pristine Cu(111), one impact of a neutral 5 eV O atom, normal incidence, aim line 0.71 Å off one topmost Cu and 1.90 Å off a second topmost Cu, 0 K
functional: r2SCAN molecular dynamics
remark: the total energy wasn't well conserved; one trajectory, not a mean
final KE of the retained atoms (t = 277 fs): 3.26 eV
ΔPE at the last time step (277 fs): 0.34 eV
energy dissipated by the damping representing the surrounding solid by the end of the 277 fs run: 1.02 eV

structurally rearranged model of a-Si$_{3}$N$_{4}$ with F and NH species, one impact of a neutral 25 eV H atom, normal incidence, b(H) = 1.77 Å and b(N) = 1.30 Å, with H 0.7 Å above the top and N at it, T$_{s}$ = 0 K
functional: r2SCAN molecular dynamics
remark: the total energy wasn't well conserved; one trajectory, not a mean; a learned potential made the glass
final KE of the retained atoms (t = 59 fs): 20.86 eV
ΔPE at the last time step (59 fs): 3.27 eV
energy dissipated by the damping representing the surrounding solid by the end of the 59 fs run: 0.31 eV